When potassium metastannate [Pnma] is calculated with r2SCAN+rVV10, the calculated Eg is 2.9 eV.
We ran HSE06 on Ag₂HgSiSeS₃ [Cm] and found that its calculated Eg is 1.4 eV.
When Mg3ZnO4 [Cm] is calculated with HSE06, the calculated Eg is 4.3 eV.
We ran HSE06 on Bi3SbTe6 [R3m] and found that its calculated Eg is 0.7 eV.
We ran HSE06 on potassium metaarsenate [P2₁2₁2₁] and found that its calculated Eg is 5.4 eV.
We ran HSE06 on Th₂C₂Te [C2/c] and found that its calculated Eg is 0.0 eV.
We ran r²SCAN on SrRh₃Si₂ [Imma] and found that its calculated Eg is 0.0 eV.
We ran HSE06 on La₇In₃N₂ [Cmmm] and found that its calculated Eg is 0.0 eV.
When Sc2(CN2)3 [R-3c] is calculated with DD-RSH-CAM, the calculated Eg is 5.9 eV.
We ran r2SCAN+U on lithium zinc orthosilicate [Pmn2₁] and found that its calculated Eg is 4.6 eV.
We ran DD-r2SCANH on ScAl₃N₄ [Amm2] and found that its calculated Eg is 4.9 eV.
We ran G0W0 with spin-orbit coupling on Ag₂Ga₂SeS₃ [C2] and found that its calculated Eg is 2.1 eV.
When YHf₄N₅ [I4/m] is calculated with r²SCAN, the calculated Eg is 0.0 eV.
When SrIn2O4 (Pnma) is measured, the band gap is 3.6 eV (tunnel structure). When calcium ferrite-type strontium indium oxide is calculated with r2SCAN+rVV10, the calculated Eg is 2.6 eV.
When GeSi₂O₆ [C2] is calculated with HSE06, the calculated Eg is 6.8 eV.
When In₂TeS₄ [I4/m] is calculated with HSE06, the calculated Eg is 2.4 eV.
When SnSiTe₃ [P3̄1m] is calculated with HSE06, the calculated Eg is 0.0 eV.
We ran HSE06 on CaGeF₆ [Fm3̄m] and found that its calculated Eg is 8.8 eV.
We ran HSE06 on PbAu₃O₆ [R3̄] and found that its calculated Eg is 0.4 eV.
When CaZn₂F₆ [P3̄1m] is calculated with HSE06, the calculated Eg is 7.2 eV.
Experiment gives MnNi3 (Pm-3m) a band gap of 0 eV (ordered fcc, metallic, no gap). We ran r²SCAN on L12 MnNi3 [Pm-3m] and found that its calculated Eg is 0.0 eV.
We ran HSE06 on K3SiTe3 [C2/m] and found that its calculated Eg is 2.6 eV.
When Ca₃HgO₄ [Pmmn] is calculated with HSE06, the calculated Eg is 1.8 eV.
We ran HSE06 on MgAl₂GeN₄ [I4̄2m] and found that its calculated Eg is 4.7 eV.